Calculated properties

Task: estimate the DFT (PBEsol) result for the band of the bend of OH bonded to Si (mixed with the Si-O stretch of OH bonded to Si; the 2nd highest in wavenumber of 3 such; 4 modes per cell) at the reacting site after the step Hf-O-H* + ZrCl4 → Hf-O-ZrCl3* + HCl (earlier: HfCl4 binds at O-H and loses Cl as HCl, then H2O replaces the grafted group's Cl with OH, releasing HCl (three times)) on α-cristobalite SiO₂(101) surface with 4.9 single silanol groups per nm² (1.6 nm² surface cell) (remark: not checked against measurements; the product may have lower forms; rough, from few k-points).
Answer: in-plane infrared intensity I_x + I_y per cell 350 km/mol

Task: estimate the DFT (PBEsol) result for the band of the symmetric C-H stretch of CH2 bonded to C and N (the higher in wavenumber of 2 such; one mode per cell) at the reacting site after the step O-H* + Hf(NEtMe)4 → O-Hf(NEtMe)3* + HNEtMe on silicon (100)-(2×1) surface with one OH group and one hydrogen atom per dimer and the groups lined up on one side of the row (1.2 nm² surface cell) (remark: not checked against measurements; the product may have lower forms).
Answer: I_IR per cell (E ⊥ surface) 27 km/mol

Q: What does r²SCAN+rVV10 give for the band of the antisymmetric Si-N stretch of NH bonded to two Si (mixed with the bend of NH bonded to two Si; one mode per cell) at the reacting site after the step N-H* + MoF6 → N-MoF5* + HF on (0001)-oriented β-Si₃N₄ with 6.0 NH₂ and 6.0 NH surface species per nm² (1.5 nm² surface cell) (remark: not checked against measurements; the product may have lower forms; less sure, as it couples to atoms that were held)?
A: The I_IR per cell (E ⊥ surface) is 3.4 km/mol.

Task: estimate the DFT (PBEsol) result for the band of the bend of OH bonded to two Al (mixed with the bend of CH bonded to two C and Hf; the 2nd highest in wavenumber of 4 such; 2 modes per cell) at the reacting site after the step O-H* + Hf(MeCp)2Me(OMe) → O-Hf(MeCp)2(OMe)* + CH4 on hydroxyl-covered (0001) face of alpha-Al₂O₃ with 15.3 bridged OH groups/nm² (1.4 nm² surface cell) (remark: not checked against measurements; the product may have lower forms).
Answer: I_IR per cell (E ⊥ surface) 35 km/mol

Q: What does r²SCAN+rVV10 give for the band of the Si-H stretch of SiH bonded to three Ge (one mode per cell) at the reacting site before the step Si-H* + SiMe3(NMe2) → Si-SiMe3* + HNMe2 on H:Si₀.₅Ge₀.₅(100)-2×1 with both atoms of every dimer singly H-terminated (1.2 nm² surface cell) (remark: not checked against measurements; this method's intensities are noisy on Si and Ge, and weak ones by twofold or more; one random arrangement of the alloy)?
A: The I_IR per cell (E ⊥ surface) is 20 km/mol.

Task: estimate the DFT (PBEsol) result for the band of the antisymmetric Hf-O stretch of O bonded to three Hf (mixed with the antisymmetric Hf-O stretch of O bonded to two Hf; one mode per cell) at the reacting site after the step O-H* + O-HfCl3* → (O)2HfCl2* + HCl (earlier: HfCl4 binds at O-H and loses Cl as HCl) on hydroxylated m-HfO₂(1̄11) (2.3 terminal OH and 2.3 μ-OH per nm²) (1.3 nm² surface cell) (remark: not checked against measurements; the product may have lower forms; less sure, as it couples to atoms that were held).
Answer: I_IR per cell (E ⊥ surface) 11 km/mol